Calculated properties

We ran SCAN on Mg₂YSi₂ (#123) and found that its mean density of states in a window of roughly ±0.4 eV centred on EF is 0.293 states/eV per atom.

We ran r2SCAN on Cu2AlGaS2Se2 (C2) and found that its cell volume per atom is 20.0 Å3/atom.

When SrPtZn₂ (#160) is calculated with PET-OMat-S (machine-learned potential), the formation energy from the elements is -0.56 eV atom⁻¹.

When ZrVC (#65) is calculated with r2SCAN, the mean density of states in a window of roughly ±0.2 eV centred on EF is 0.622 states/eV per atom, the polarization-averaged intraband plasma energy is 3.460 eV and the ρ × λ (directional average) is 13.65 10⁻¹⁶ Ω m².

We ran rSCAN on MgHg₃S₄ (#215) and found that its calculated energy band gap is 0.77 eV.

We ran r²SCAN+D3(BJ) on Ca₆PdSb₂Au₃ (#71) and found that its mean density of states in a window of roughly ±0.4 eV centred on EF is 0.294 states/eV per atom and its mixing energy relative to Ca₂PdAu and Ca₂SbAu in the Fm3̄m structure is 10.35 meV per atom.

When MgY₃O (#221) is calculated with r2SCAN (remark: without LO-TO splitting), the highest-frequency Γ mode without LO–TO splitting is 355 cm⁻¹.

We ran r2SCAN on TiPtSi (#186) (remark: without LO-TO splitting) and found that its highest-frequency Γ mode without LO–TO splitting is 339 cm⁻¹.